First-principles data

[r2SCAN meta-GGA] Cu2InGaSe4 [I-42m], on the lattice of Cu2InGaS4: mean distance to the nearest neighbour = 2.315 Å, mean distance from the Se site to its 4 nearest neighbours = 2.348 Å
[r2SCAN meta-GGA] Zr3GeO8 [P-43m]: lowest optical phonon at the zone centre (negative if imaginary) = 145.7 cm⁻¹